Computed values

MgY2S3 (space group I4/mmm), (001) surface, slab thickness = 8.2 Å
functional: HSE06
remark: doubtful: it includes the strain energy of another functional's geometry
γ_surf: 0.95 J/m^2

InGaAl4SbAs5 (space group Cm)
functional: GAM
computed energy band gap: 0.27 eV

Ni6Ge2Si (space group P-62m), (10-10) surface, slab thickness = 16.7 Å
functional: MACE-MPA-0 (machine-learned potential)
γ_surf: 1.76 J/m^2

CeMnSi (space group P4/nmm), Ga_Si defect, on 1 of 8 sublattice sites
functional: PBEsol
density of states N(E) averaged over approximately EF ± 0.4 eV: 1.982 states/eV per atom

Cr3Si-type Mo3Sn, Cr_Mo defect, on 1 of 24 sublattice sites
functional: PBEsol+DMFT
largest persistent d-electron local moment in the paramagnet: 0.607 Bohr magnetons
maximum short-time (τ = 0) d-shell moment: 2.190 Bohr magnetons

Mn3Si2Te6 (space group P-31c), neutral Te-on-Si antisite, 44-atom cell
functional: HSE06
remark: not the ground state
computed occupied-unoccupied gap: 0.000 eV
total spin magnetic moment of the cell: 60 Bohr magnetons
largest atomic spin magnetic moment: 4.694 Bohr magnetons

Ag7Cu (space group P4/mmm), neutral Cu vacancy, 32-atom cell
functional: r²SCAN
mean radial displacement of the defect's first coordination shell (positive outward): -0.041 Å
maximum change in position of a host atom: 0.067 Å

CdZn5SeTe5 (space group P3m1), Sb_Se defect, on 1 of 4 sublattice sites
functional: HSE06
computed occupied-unoccupied gap: 0.000 eV

La2Zn2In (space group P4/mbm), V_In^× defect, relative to the pure elements, supercell of 30 atoms
functional: PBEsol
formation energy E_f: 2.37 eV

LuYO4, (010) film, about 7 Å thick (on the ordered crystal's own axes)
functional: LDA
computed minimum direct band gap: 2.664 eV

Sr3Al2P4 (space group C2/c), Ge_P defect (site 1 of 2), on 1 of 16 sublattice sites
functional: PBEsol
total spin magnetic moment of the cell: 0.926 Bohr magnetons
largest atomic spin magnetic moment: 0.201 Bohr magnetons

TaHf2S4Te2 (space group Cm)
functional: optB88-vdW
E_f: -1.20 eV atom⁻¹